{"compound": "the aqueous cleavage of the Si-O bond of Si(OH)F2-OSiH3 (a cluster model of SiO2) by HF with H3O⁺", "system": "3 further explicit waters, etchant at 1 mol/L, its parts already together, associative path", "method": "B3LYP-D4/C-PCM", "remark": "this method missed its lab check", "G(top) − G(bottom) at 25 °C for the two points that set the ωB97M-V barrier [kJ mol⁻¹]": 49.9}
{"compound": "α-AlF₃(011̄2) at its fivefold-coordinated site", "system": "reaction Al(Me2amd)* + F* + H(Me2amd)(g) → Al(Me2amd)2* + HF(g) (Me2amd = N,N'-dimethylacetamidinate) at a top Al atom (originally bonded to 5 F), surface unit cell of 1.92 nm²", "method": "r²SCAN+rVV10", "remark": "not checked against measurements; a state may be metastable", "ΔE_uptake of the ligand [eV]": 1.98}
{"compound": "the Si adatom on Y-terminated CrB-type YSi(010)", "system": "ideal cut, lowest-energy termination", "method": "RPBE + transition-state theory with r²SCAN vibrations", "remark": "the same calculation in r2SCAN missed its lab check on pure metals' adatoms; this ideal face wouldn't be stable in equilibrium", "log₁₀(D_∥ / cm² s⁻¹) of the defect at 300 °C, parallel to [001]": -13.2}
{"compound": "Nb–I pair (neutral atoms, isolated)", "system": "lowest electronic state identified", "method": "scalar-relativistic r²SCAN", "ΔE from the lowest to the next-lowest electronic configuration found at R = 0.6 Å [eV]": 0.16, "ΔE from the lowest to the next-lowest electronic configuration found at R = 0.9 Å [eV]": 0.19, "ΔE from the lowest to the next-lowest electronic configuration found at R = 1 Å [eV]": 0.55, "ΔE from the lowest to the next-lowest electronic configuration found at R = 1.1 Å [eV]": 0.36, "ΔE from the lowest to the next-lowest electronic configuration found at R = 1.2 Å [eV]": 0.16, "ΔE from the lowest to the next-lowest electronic configuration found at R = 1.3 Å [eV]": 0.24}
{"compound": "bare Ru(0001)", "system": "inhibitor layer of 1-hexene (bound by BuCHCH2 → C6H11* + ½ H2), 1.57 nm² cell", "method": "RPBE//r²SCAN+rVV10", "remark": "r2SCAN+rVV10 missed its lab check on layers' densities and losses; the full layer's count is a toss-up", "reaction energy per added molecule from 3.8 to 4.4 per nm² [eV]": -0.85, "reaction energy per added molecule from 4.4 to 5.1 per nm² [eV]": 2.47}
{"compound": "reaction ZrH₃Cl(g) + e⁻ → ZrH₂Cl⁺(g) + H(g) + 2e⁻", "method": "CCSD(T)//ωB97X-D3(BJ)", "remark": "not checked against measurements", "0 K thermochemical limit for the reaction [eV]": 10.54}
{"compound": "gaseous Cu(NH2)(acac)", "system": "name: (acetylacetonato)(amido)copper", "method": "ωB97M-V//ωB97X-D3(BJ)", "remark": "spin-contaminated", "Cu 3d character of the orbital vacated on vertical ionization [%]": 52, "O 2p character of the orbital vacated on vertical ionization [%]": 36, "C 2p character of the orbital vacated on vertical ionization [%]": 6, "RMS radius of the orbital vacated by vertical ionization [angstrom]": 1.6}
{"compound": "gas-phase reaction Ti(NMe2)4(thf) → Ti(NMe2)4 + THF", "system": "thf: tetrahydrofuran", "method": "ωB97M-V//PBE0-D3(BJ)", "remark": "not checked against measurements; a ligand is only loosely held", "bond dissociation energy at 298 K (as an enthalpy) [kJ mol⁻¹]": 21.5, "Gibbs energy change on reaction at 298 K and 1 bar [kJ mol⁻¹]": -27, "Gibbs energy change on reaction at 500 K and 1 bar [kJ mol⁻¹]": -63, "Gibbs energy change on reaction at 700 K and 1 bar [kJ mol⁻¹]": -99}
{"compound": "the reaction Al(Me-amd)I* → AlI* + Me-amd* on Al-terminated θ-CuAl2(001)", "system": "Me-amd: N,N'-dimethylacetamidinate", "method": "optB88-vdW//rev-vdW-DF2", "remark": "the same calculation in rev-vdW-DF2 missed its lab check", "reaction barrier measured from the adsorbed reactant [eV]": 0.51}
{"compound": "interstitial O near the interface of ZrO2/SiO2 on Si(001)", "system": "3.2 Å into the amorphous ZrO2 from interface 3, the second interface of SiO2 with ZrO2, bonded to 3 Zr at charge -2", "method": "HSE06", "remark": "one site in one model", "total spin magnetization in charge state -2 [Bohr magnetons]": 0.00, "d_min of the O atom (bond to Zr, q = -2) [angstrom]": 2.034, "intrinsic atomic orbital (IAO) partial charge of O in charge state -2 [e]": -0.83}
{"compound": "amorphous indium gallium oxide with an atomic In:Ga ratio of 1:2", "system": "O atom (bonded to 2 In and 2 Ga; 3.55 Å from the defect) at an O vacancy (charge 0; the missing O was bonded to 1 In and 2 Ga; nearest metals Ga at 1.4 Å, Ga at 2.0 Å, In at 2.1 Å, Ga at 3.4 Å and Ga at 3.4 Å)", "method": "HSE06 on r²SCAN geometries", "remark": "such values missed their lab check; a learned potential made the glass", "C_Q (e²qQ/h) of ¹⁷O [MHz]": -3.59}
{"compound": "hexagonal GaN", "system": "complex of O substituting for N and a Ga vacancy defect (ON–VGa), most stable geometry for each charge state", "method": "DD-r²SCAN", "remark": "not checked against measurements", "relaxation volume of the defect with charge -1, electron chemical potential at the VBM [Å^3]": 1.9, "relaxation volume of the defect with charge -1, electron chemical potential at the CBM [Å^3]": -4.2, "strain derivative of the defect formation energy, dE_f/dε, for biaxial tension in the (001) plane, q = -1, E_F at the VBM [meV/%]": -16, "lowest slope of formation energy vs. tensile strain among defect orientations, uniaxial stress along [100], charge -1, Fermi level at the valence band maximum [meV/%]": -23, "maximum strain derivative of the defect formation energy over orientations, uniaxial tension along [100], charge state -1, Fermi level at the VBM [meV/%]": 18}
{"compound": "an O vacancy near the interface of amorphous SiO2 on amorphous InGaZnO4", "system": "4.3 Å into the amorphous SiO2 from interface 2, at a site bonded to 2 Si", "method": "HISS", "remark": "one site in one model; a metastable level in HSE06; not converged with the cell's size; the same calculation in HSE06 missed its lab check", "(+1/0) charge transition level above the a-InGaZnO₄ VBM [eV]": 1.76}
{"compound": "amorphous In-Ga-Zn oxide (In:Ga:Zn = 1:4:1)", "system": "O vacancy (charge +1; the missing O was bonded to 1 In, 2 Ga and 1 Zn; nearest metals Ga at 1.7 Å, Zn at 2.0 Å, Ga at 2.3 Å, In at 2.4 Å and Ga at 3.5 Å)", "method": "LAK on r²SCAN geometries", "remark": "not checked against measurements; a learned potential made the glass; this form is never the stable one in HSE06", "second-moment width √M_2 of the full In, Ga and H ESR hyperfine envelope [mT]": 71.0, "RMS field spread σ_B of the whole In, Ga and H EPR hyperfine pattern about its center of gravity (largest single-nucleus contribution excluded) [mT]": 3.9, "spin participation ratio (as a fraction of a cell of about 170 atoms)": 0.039}
{"compound": "gaseous Si(OH)", "system": "name: hydroxosilicon", "method": "ωB97M-V without VV10//ωB97X-D3(BJ)", "remark": "not checked against measurements", "mean electronic polarisability at zero frequency [Å^3]": 6.38}
{"compound": "splitting of the silicon–bromine bond of SiH(SiH₃)₂–Br (a cluster mimicking silicon etched with a halogen) by HF₂⁻ in water", "system": "microsolvated by 3 extra waters, 1 mol/L etchant, associative route", "method": "r²SCAN-D4/SMD//B3LYP-D4", "remark": "this method missed its lab check", "G(reactant complex) − G(separated reactants) at 25 °C [kJ mol⁻¹]": 21.1, "relative Gibbs energy of the intermediate adduct (25 °C, separated reactants taken as zero) [kJ mol⁻¹]": -11.6, "relative free energy of TS2 at 25 °C (Si-Br cleavage, separated reactants taken as zero) [kJ mol⁻¹]": 52.9, "product-complex free energy at 25 °C, referenced to the free reactants [kJ mol⁻¹]": -33.5}
{"compound": "GaInO₄Zn", "space_group": "R3m", "system": "Zr substituting for Ga (ZrGa)", "method": "DD-RSH-CAM", "shortest Zr–O bond length, q = +1 [angstrom]": 1.98, "off-center displacement of Zr (charge state +1) [angstrom]": 0.01}
{"compound": "Si₃₀C₁₀O₅₅H₃₀ model of organosilicate glass (SiCOH) with a methyl-to-silicon ratio of 1:3", "system": "reaction Si-CH3 + H2O → Si-OH + CH4 of one molecule with one Si-CH3 bond, at one 1.83 Å bond picked as typical, with the attacked Si bonded to O at 1.61, O at 1.63, O at 1.65 and C at 1.83 Å, and the leaving C to 3 H and 1 Si at angles of 110°, 111° and 112° to the bond", "method": "r²SCAN on r²SCAN+rVV10 geometries", "remark": "not checked against measurements; the glass is a bond-switching model", "reactant complex energy with respect to the isolated molecule and the empty glass [eV]": -0.30}
{"compound": "Nb", "space_group": "Im3̄m", "system": "substrate-free layer, 0.48 nm thick, parallel to the (111) plane, thickness of 5 atomic planes", "method": "PBEsol on rescaled r²SCAN geometries", "remark": "not checked against measurements", "energy per atom relative to the bulk crystal at 0 K [eV atom⁻¹]": 1.229, "excess energy per unit nominal surface area at 0 K [J m⁻²]": 2.63}
{"compound": "CoCp2 adsorbed on a free sheet of graphene", "system": "molecularly adsorbed at 0.77 per nm²", "method": "r²SCAN+rVV10", "E_def,surf [eV]": 0.00, "distortion energy of the adsorbate, E_dist,ads [eV]": 0.02, "adsorbate-surface interaction energy E_int at the adsorbed geometry [eV]": -0.59, "nonlocal vdW term of the adsorption energy [eV]": -0.35}
{"compound": "wet-chemical oxidation of the Si-H bond in SiHF₂-H with an aqueous H₂O₂ solution", "system": "extra explicit H2O: 3, etchant: 1 mol/L, reaction type: multistep oxidation", "method": "ωB97M-V/SMD//B3LYP-D4", "remark": "this method missed its lab check; the change with temperature is unreliable", "Gibbs free energy barrier at 80 °C (largest rise from the reactants or any preceding minimum) [kJ mol⁻¹]": 94.2, "log10 of the pseudo-first-order Eyring rate constant per bond in s⁻¹ at 80 °C and 1 mol/L etchant": -1.1}
{"compound": "H/Si(110) (1 H on each first-layer Si)", "system": "reaction Si-H* + BuSH → Si-SBu* + H2 (BuSH = butanethiol), A = 1.25 nm², P = 10 Pa", "method": "transition-state theory on ωB97M-V//r²SCAN+rVV10", "remark": "r2SCAN+rVV10 missed its lab check on sticking probabilities; with estimated vibrations", "common logarithm of the net per-site reaction rate in s⁻¹ at 150 °C, competition from other reactions ignored": -20.4, "common logarithm of the net per-site reaction rate in s⁻¹ at 250 °C, competition from other reactions ignored": -16.6, "common logarithm of the net per-site reaction rate in s⁻¹ at 350 °C, competition from other reactions ignored": -14.0, "common logarithm of the net per-site reaction rate in s⁻¹ at 450 °C, competition from other reactions ignored": -12.1}
{"compound": "interstitial O at the coincidence interface of tetragonal MoSi2(110) with two sheets of graphene", "system": "one solute per 0.71 nm² of interface, 4:13 surface-cell match, rotation angle 13.9°, graphene under 2.1% and 1.8% in-plane strain", "method": "RPBE+D4", "remark": "not checked against measurements; an idealized interface, with no sites tried inside the graphene", "segregation energy for the energetically preferred site, interstitial solute in bulk MoSi₂ as reference (negative = stable segregation) [eV]": -4.45}
{"compound": "amorphous InGaZnO_x (In/Ga/Zn molar ratio 2/1/1)", "system": "O atom (of a hydroxyl; neighbours Zn at 2.06 Å (which has 5 O), Ga at 2.08 Å (5 O), In at 2.12 Å (6 O); H at 0.997 Å; 1.0 Å from the defect) at interstitial H (charge +1; as a hydroxyl; nearest metals Zn at 2.5 Å, Ga at 2.5 Å, In at 2.6 Å, Ga at 2.7 Å and In at 2.8 Å)", "method": "LAK ΔSCF on r²SCAN geometries", "remark": "a learned potential made the glass; without the cell's charged background, about 0.2 eV higher per unit of positive charge", "O 1s BE shift vs. mean O BE of the defect-free film [eV]": 1.72}
{"compound": "H-passivated Si₀.₅Ge₀.₅(100)-2×1 surface with one H atom per dimer atom", "system": "band of the bend of GeH bonded to three Si (2 modes per cell), 1.2 nm² supercell", "method": "rev-vdW-DF2", "remark": "one random arrangement of the alloy", "intensity-weighted ⟨ν̃_harm⟩ [cm⁻¹]": 541}
{"compound": "an isolated pair of neutral Ir and Pb atoms", "system": "lowest electronic state found, relative to the separate atoms", "method": "scalar-relativistic r²SCAN", "remark": "not checked against measurements; lacks spin-orbit coupling, which matters here", "pair interaction energy at an interatomic distance of 1.2 Å [eV]": 154.9, "pair interaction energy at an interatomic distance of 1.3 Å [eV]": 100.3, "pair interaction energy at an interatomic distance of 1.4 Å [eV]": 64.71, "pair interaction energy at an interatomic distance of 1.5 Å [eV]": 40.70, "pair interaction energy at an interatomic distance of 1.6 Å [eV]": 24.98, "pair interaction energy at an interatomic distance of 1.8 Å [eV]": 8.060}
{"compound": "initially unpassivated copper (100) surface with bromine adsorbed to an areal density of 1.0 atoms/nm²", "system": "removal of one surface atom as Cu(g), surface unit cell of 1.01 nm²", "method": "r²SCAN+rVV10", "remark": "not checked against measurements; an upper bound", "removal energy at the easiest site found, with any ligands taken from the surface [eV]": 4.59}
{"compound": "bare W(110) versus amorphous Si3N4 with 4.3 NH2 and 4.3 NH per nm²", "system": "initial uptake of Mo(CO)6 after the inhibitor 2,2,6,6-tetramethyl-3,5-heptanedione (enol) (100 Pa; a full layer wherever it stays), precursor at 10 Pa", "method": "transition-state theory on rev-vdW-DF2//r²SCAN+rVV10 (no better than guessing on published processes)", "remark": "this method missed its lab check on sticking probabilities; first steps on ideal surfaces, not a film's selectivity; one patch of a glass that a learned potential made; the slab has a lower form; this approach missed its lab check on selectivity; uptake on W(110) is rough", "log10(R_W(110)/R_Si₃N₄) for uptake at 150 °C": -4.1, "log10(R_W(110)/R_Si₃N₄) for uptake at 250 °C": -3.7, "log10(R_W(110)/R_Si₃N₄) for uptake at 350 °C": -3.4}
{"compound": "quartz (O₂Si)", "space_group": "P3₂21", "system": "Pb substituting for Si (PbSi)", "method": "r2SCAN", "shortest Pb–O bond length, q = -2 [angstrom]": 2.19, "off-center displacement of Pb (charge state -2) [angstrom]": 0.77}
{"compound": "gaseous CF3C≡CF", "system": "name: tetrafluoropropyne", "method": "r²SCAN-D4//ωB97X-D3(BJ)", "remark": "not checked against measurements", "vertical photodetachment energy of the anion [eV]": 2.61}
{"compound": "Mo(C₂H₅)Cl₃(ads) → Mo(C₂H₄)Cl₃(ads) + H(ads) on the Mo(110) surface", "method": "RPBE//rev-vdW-DF2", "remark": "a bond is so stretched that an adsorbate may be little more than its pieces", "reaction barrier measured from the adsorbed reactant [eV]": 0.85}
{"compound": "clean Cu₂O(111) slab", "system": "ligand transfer O* + SOCl2 → O-SOCl* + Cl*, which hands Cl to a top Cu atom (originally bonded to 1 O), surface unit cell of 1.24 nm²", "method": "HSE06-D3(BJ)//r²SCAN+rVV10", "remark": "not checked against measurements; a higher saddle may lie on the way; a lower path may exist; the path was followed in a higher electronic state; the saddle covers only a later part of the step; the saddle may be that of another motion", "transition-state energy relative to the separated reactants [eV]": -1.74}